DFT results

compound	symmetry	system	functional	remark	result	observed
Ta3W12Mo	C2/m	-	HSE06	-	density of states within about 0.4 eV of the Fermi level 0.311 states/eV per atom	-
Mg2GeO4 (magnesium orthogermanate)	No. 74	Bi_Ge, x_Bi = 12.5%	HSE06	doubtful	computed widest gap near the Fermi level 1.962 eV	Mg2GeO4 (spinel, Fd-3m): optical gap 5.1 eV (film, spectroscopic ellipsometry)
Al1 Mo2 W3	No. 8	-	SevenNet-0 (machine-learned potential)	-	transverse speed of sound in a polycrystal 1.467 km/s; elastic Debye temperature 197.8 K	-
Cs2AgCl7	I4/mmm	(010) surface, 15.1 Å film	mBEEF	-	ionization energy 7.3 eV	-
wolframite-type nickel tungstate	-	Sb_Ni, sublattice concentration 1/4	r²SCAN	not the ground state	net spin moment of the cell 5 μB; largest spin moment on one atom 1.607 μB	-
Pb3 Zr5	No. 193	-	PBEsol	-	density of states within about 0.4 eV of the Fermi level 0.712 states/eV per atom	-
K3TiTa2O9	P-3m1	neutral Ti-on-Ta antisite, 30-atom cell	HSE06	-	density of states within about 0.4 eV of the Fermi level 0.370 states/eV per atom	-
Ag1 Au1 Pd1 Y1	No. 119	-	SevenNet-0 (machine-learned potential)	doubtful: it relaxed to a cell whose proportions differ from the given one's by over 8%	energy of formation -0.6 eV/atom	-